Simulation summary

hexagonal NaInGeS₄ (P6₃, No. 173)
functional: DFT-PBE
remark: doubtful
reciprocal of the direction-averaged inverse hole effective mass: 1.754 m_0

orthorhombic Al₄HfTiO₁₀ (Amm2, No. 38), +2.4% biaxial (001) strain at constant perpendicular cell length
functional: LAK
reciprocal of the direction-averaged inverse hole effective mass: 1.120 m_0

orthorhombic SrAl₂HfO₆ (Imm2, No. 44)
functional: AM05
remark: doubtful
reciprocal of the direction-averaged inverse hole effective mass: 1.237 m_0

monoclinic ordered Ge₀.₅Si₂.₅N₄ (Pm, No. 6)
functional: GFN1-xTB (tight binding)
reciprocal of the direction-averaged inverse hole effective mass: 1.837 m_0